a-Zr12.4Hf11.2Al10Mg6.4O43.3N16.8 / r²SCAN+rVV10 (remark: a learned potential made the glass) / density 6.110 g/cm³ / Young's modulus 145 GPa / mean coordination of the cations 5.40 / mean bond length 2.065 Å / formation energy -2.87 eV/atom
amorphous hafnium lanthanum oxide (Hf0.52La0.48O1.76) / r²SCAN+rVV10 (remark: a learned potential made the glass) / density 7.703 g/cm³ / Young's modulus 98.7 GPa / mean coordination of the cations 6.53 / mean bond length 2.307 Å / formation energy -3.76 eV/atom
a-Se-Sb-As (35 at.% Sb and 24 at.% As, balance Se) / r²SCAN+rVV10 (remark: a learned potential made the glass) / density 5.229 g/cm³ / Young's modulus 21.2 GPa / mean coordination 2.68 / mean bond length 2.626 Å / formation energy -0.0638 eV/atom
a-Si26.5Ca13.7Y2.6O30.3N26.9 / r²SCAN+rVV10 (remark: a learned potential made the glass) / density 3.027 g/cm³ / Young's modulus 118 GPa / mean coordination of the cations 4.79 / mean bond length 2.057 Å / formation energy -2.28 eV/atom
a-Si-Mg-O-N (cation ratio Si:Mg = 88:12, N/(N+O) = 0.55) / r²SCAN+rVV10 (remark: a learned potential made the glass) / density 2.822 g/cm³ / Young's modulus 167 GPa / mean coordination of the cations 4.08 / mean bond length 1.756 Å / formation energy -1.85 eV/atom
amorphous lanthanum aluminum germanium niobium oxide (La0.38Al0.3Ge0.17Nb0.15O1.735) / r²SCAN+rVV10 (remark: a learned potential made the glass) / density 5.082 g/cm³ / Young's modulus 91.9 GPa / mean coordination of the cations 5.73 / mean bond length 2.176 Å / formation energy -3.14 eV/atom
Co-B-Sc amorphous alloy (22 at.% B and 11 at.% Sc, balance Co) / DFT (r2SCAN) (remark: a learned potential made the glass) / density 7.273 g/cm³ / mean coordination 12.0 / mean bond length 2.465 Å / formation energy -0.0814 eV/atom
a-(Zr0.42Hf0.35Si0.23)O2 / r²SCAN+rVV10 (remark: a learned potential made the glass) / density 6.116 g/cm³ / Young's modulus 119 GPa / mean coordination of the cations 5.81 / mean bond length 2.041 Å / formation energy -3.50 eV/atom
a-La32.7Mg10.9O49N7.3 / r²SCAN+rVV10 (remark: a learned potential made the glass) / density 5.737 g/cm³ / Young's modulus 85.4 GPa / mean coordination of the cations 5.64 / mean bond length 2.376 Å / formation energy -3.13 eV/atom
amorphous Ge40Ga5S28.6Te26.4 / a learned potential / density 4.430 g/cm³ / number density 35.38 atoms/nm³ / mean coordination 2.971
amorphous bismuth aluminum germanium oxide (Bi0.61Al0.32Ge0.07O1.535) / r²SCAN+rVV10 (remark: a learned potential made the glass) / density 6.946 g/cm³ / Young's modulus 56.8 GPa / mean coordination of the cations 4.79 / mean bond length 2.117 Å / formation energy -1.94 eV/atom
a-Al34Si7.5O43.9N14.6 / r²SCAN+rVV10 (remark: a learned potential made the glass) / density 3.081 g/cm³ / Young's modulus 176 GPa / mean coordination of the cations 4.33 / mean bond length 1.808 Å / formation energy -2.65 eV/atom
a-Ti-Nb-Ta-O (cation ratio Ti:Nb:Ta = 78:13:9) / r²SCAN+rVV10 (remark: a learned potential made the glass) / density 4.530 g/cm³ / Young's modulus 114 GPa / mean coordination of the cations 5.68 / mean bond length 1.948 Å / formation energy -3.21 eV/atom
a-As-Te-Se (42 at.% Te and 8 at.% Se, balance As) / r²SCAN+rVV10 (remark: a learned potential made the glass) / density 5.195 g/cm³ / Young's modulus 19.5 GPa / mean coordination 2.54 / mean bond length 2.596 Å / formation energy 0.102 eV/atom
a-Ge-Te-Se-S (28 at.% Te, 22 at.% Se and 18 at.% S, balance Ge) / r²SCAN+rVV10 (remark: a learned potential made the glass) / density 4.395 g/cm³ / Young's modulus 19.2 GPa / mean coordination 2.65 / mean bond length 2.452 Å / formation energy -0.120 eV/atom
amorphous tantalum yttrium oxide (Ta0.73Y0.27O2.23) / r²SCAN+rVV10 (remark: a learned potential made the glass) / density 7.192 g/cm³ / Young's modulus 92.9 GPa / mean coordination of the cations 6.02 / mean bond length 2.078 Å / formation energy -3.25 eV/atom
amorphous Ge41Sb28Se16Te15 / r²SCAN+rVV10 (remark: a learned potential made the glass) / density 5.484 g/cm³ / Young's modulus 34.8 GPa / mean coordination 3.16 / mean bond length 2.640 Å / formation energy 0.0424 eV/atom
a-(Zr0.55Ti0.25Hf0.2)O2 / r²SCAN+rVV10 (remark: a learned potential made the glass) / density 5.955 g/cm³ / Young's modulus 137 GPa / mean coordination of the cations 6.33 / mean bond length 2.086 Å / formation energy -3.59 eV/atom
amorphous Co68P17B15 / DFT (r2SCAN) (remark: a learned potential made the glass) / density 7.763 g/cm³ / mean coordination 11.6 / mean bond length 2.403 Å / formation energy -0.122 eV/atom
amorphous lanthanum silicon oxide (La0.64Si0.36O1.68) / r²SCAN+rVV10 (remark: a learned potential made the glass) / density 5.161 g/cm³ / Young's modulus 76.7 GPa / mean coordination of the cations 6.00 / mean bond length 2.300 Å / formation energy -3.53 eV/atom
amorphous tantalum tellurium oxide (Ta0.62Te0.38O2.31) / r²SCAN+rVV10 (remark: a learned potential made the glass) / density 6.670 g/cm³ / Young's modulus 77.1 GPa / mean coordination of the cations 5.03 / mean bond length 1.956 Å / formation energy -2.36 eV/atom
a-Te-Ge-Sn-S (17 at.% Ge, 15 at.% Sn and 15 at.% S, balance Te) / r²SCAN+rVV10 (remark: a learned potential made the glass) / density 5.269 g/cm³ / Young's modulus 22.9 GPa / mean coordination 2.75 / mean bond length 2.720 Å / formation energy -0.0758 eV/atom
a-Se-Te-Ge (19 at.% Te and 9 at.% Ge, balance Se) / r²SCAN+rVV10 (remark: a learned potential made the glass) / density 4.572 g/cm³ / Young's modulus 14.6 GPa / mean coordination 2.24 / mean bond length 2.460 Å / formation energy 0.0184 eV/atom
amorphous silicon tin gallium indium oxide (Si0.3Sn0.27Ga0.23In0.2O1.785) / r²SCAN+rVV10 (remark: a learned potential made the glass) / density 5.099 g/cm³ / Young's modulus 91.0 GPa / mean coordination of the cations 4.97 / mean bond length 1.945 Å / formation energy -2.16 eV/atom